First-principles data

Calculations on the band of the bend of SiH bonded to three Si (the higher in wavenumber of 2 such; one mode per cell) at the reacting site before the step SiH3CH3(g) → SiH2CH3* + H* (at two bonded surface atoms (bare Si and bare Si)) on otherwise H-terminated Si(110) (cell area 1.3 nm²) with DFT (PBEsol) yield a vibrational frequency in the harmonic approximation of 610 1/cm. Calculations on a defect pair of a H interstitial and F at the O position (H_{i}–F_{O}) in α-quartz SiO2 in P3_221, #154 (charge 0, C1 symmetry, local vibrational mode: the 3rd highest of 4, mainly a stretch of Si-F, in a phonon gap) with HSE06 at r²SCAN's lattice (remark: its lab check passed, but had no case like this) yield a vibrational frequency in the harmonic approximation of 940 1/cm.